Compound	Symmetry	System	Functional	Remark	Result
Cu2As	P63/mmc, hexagonal	-	r2SCAN+rVV10	-	net magnetic moment μ 0.00 μB/atom
Be2BO2(BO3)	Ima2, orthorhombic	-	DFT (r2SCAN)	-	density 2.62 g/cm³; energy above the lowest-energy combination of other phases 2 meV/atom; E_coh per atom 6.52 eV atom⁻¹
Cu4SnO4	P1	-	r2SCAN+rVV10	the magnetic order is undecided	largest atom-resolved magnetic moment 0.59 μ_B; magnitude of the spin polarization at the Fermi level 2 %; ferromagnetic stabilization energy relative to the lowest competing magnetic order -52 meV per magnetic atom
Sc3ZrCo3Pd4Sn4	R3m, rhombohedral	double counting: fixed, bands: r2scan, kelvin: 600	r2SCAN+DMFT at 600 K with a fixed double counting	-	smaller of the magnetic-ion shares of the valence and conduction band edge states in DMFT, taken as 0 when no gap exists or a wide band sets it 0.00 %
In5Ge3	P3m1	-	DFT (r2SCAN)	-	density 6.31 g/cm³; E_coh per atom 2.94 eV atom⁻¹; total density of states (TDOS) at E_F 0.27 per eV per atom
(001)-oriented SrLa3Y3HfO12 surface	P1, triclinic	-	DFT (r2SCAN)	-	specific surface energy 1.17 J m-2
Mg3Sn	I4/mmm, tetragonal	-	DFT (r2SCAN)	-	density 3.55 g/cm³; E_coh per atom 2.21 eV atom⁻¹; total density of states (TDOS) at E_F 0.336 per eV per atom
YCuAlP	Pmmn, orthorhombic	-	r2SCAN+rVV10	-	volume 18.6 Å³ per atom
Ca2Cu3Mn3Ti2Tc6O24	R-3, rhombohedral	-	r2SCAN+U	-	largest atom-resolved magnetic moment 4.07 μ_B; saturation magnetisation μ_0M_s 0.33 T; ferromagnetic stabilization energy relative to the lowest competing magnetic order -150 meV per magnetic atom
ScGaO	P4/nmm	-	DFT (r2SCAN)	-	volume 16.0 Å³ per atom
ScRh3O6	C2/m, monoclinic	-	DFT (r2SCAN)	-	net magnetic moment μ 0.00 μB/atom
NiIn3O6	Pa-3, cubic	-	r2SCAN+U	-	net magnetic moment μ 0.00 μB/atom
(0001)-oriented Ca2La3V3O13 surface	P63/m, hexagonal	-	DFT (r2SCAN)	-	specific surface energy 0.74 J m-2
ZnZrN2	P63mc, hexagonal	-	DFT (r2SCAN)	-	net magnetic moment μ 0.00 μB/atom
LaMgGaTe4	Pnma, orthorhombic	-	r2SCAN+rVV10	-	density 5.11 g/cm³; energy above the lowest-energy combination of other phases 82 meV/atom; E_coh per atom 3.76 eV atom⁻¹
KTlBr4	P212121	(120) surface	r2SCAN+rVV10	-	specific surface energy 0.24 J m-2